Simulation summary

SnGeSi2O8 (space group Pmmm), +2% biaxial strain in the (001) plane by DFT-PBEsol -> volume 9.7 Å³ per atom